[r2SCAN meta-GGA] CuMgBeAlS₄ (Pc, no. 7): formation enthalpy = -1.17 eV per atom
[r2SCAN meta-GGA] SiO₂ (I4₁/amd, no. 141): formation enthalpy = -2.80 eV per atom; vs observed: SiO2 (phase not stated): formation enthalpy = -911 kJ/mol
[r2SCAN+rVV10] NaSrScZrZn₆ (R3m, no. 160): formation enthalpy = -0.25 eV per atom
[r2SCAN meta-GGA] Hf₂Si₂SbSe (P4/nmm, no. 129): formation enthalpy = -0.81 eV per atom
[r2SCAN meta-GGA] Zr₅N₇ (C2/m, no. 12): formation enthalpy = -1.61 eV per atom
[DFT (PBEsol)] ScCoAl (Pnma, no. 62): formation enthalpy = -0.52 eV per atom
[r2SCAN meta-GGA] Na₂ZrO₃ (C2/c, no. 15): formation enthalpy = -2.81 eV per atom
[r2SCAN+rVV10] Mg₂Al₂Se₅ (R-3m, no. 166): formation enthalpy = -1.21 eV per atom
[r2SCAN meta-GGA] SrFeO₄ (P2₁/c, no. 14): formation enthalpy = -1.86 eV per atom
[r2SCAN meta-GGA] Li₂Zr₅N₆ (R-3m, no. 166): formation enthalpy = -1.69 eV per atom
[r2SCAN+rVV10] RbNa₂In(PO₄)₂ (P-3, no. 147): formation enthalpy = -2.42 eV per atom
[r2SCAN+rVV10] BaGa₂Te₄ (Cccm, no. 66): formation enthalpy = -0.93 eV per atom
[r2SCAN+rVV10] Ba₃In₂O₅Cl₂ (I4/mmm, no. 139): formation enthalpy = -2.60 eV per atom
[r2SCAN meta-GGA] Sc₅Ge₄ (Pnma, no. 62): formation enthalpy = -0.93 eV per atom
[r2SCAN meta-GGA] MnTi2O6 (Pnnm): formation enthalpy = -2.87 eV per atom
[r2SCAN+rVV10] CsNaLi₆Si₈O₂₀ (C2/m, no. 12): formation enthalpy = -2.81 eV per atom